Simulation summary

At the r²SCAN level, epsilon-Cu$_3$Sb shows a magnetization M of 0.00 μB/atom.

According to r2SCAN+rVV10, the (001) surface of CaBeI4 [P21/c] has a surface formation energy of 0.19 J/m^2.

At the r²SCAN level, NaCu3Ga2Nb2O12 [Pn-3] shows a mass per unit volume of 5.92 g/cc, an energy relative to competing phases of 44 meV atom⁻¹ and an E$_{coh}$ of 5.18 eV/atom.

According to derived from HSE06, and from the study of a defect (r2SCAN, against HSE06's band edges), $\mathrm{B_{Si}}$ in Ca$_{12}$Ga$_8$Al$_3$Si$_{12}$AsN$_{36}$ [No. 1] has a distance from the dopant's acceptor transition level to the nearer of the VBM and CBM of 1.39 eV.